[r2SCAN+rVV10 with HSE06 band edges] cubic indium antimonide (100)/cubic ruthenium monosilicide (100), coincidence cell 2: valence offset (film less substrate) = -0.0940 eV, conduction offset (film less substrate) = -0.702 eV
[r2SCAN+rVV10 with HSE06 band edges] columbite calcium metaniobate (010)/fluorite calcium fluoride (110), coincidence cell 2: valence offset (film less substrate) = 2.14 eV, conduction offset (film less substrate) = -2.07 eV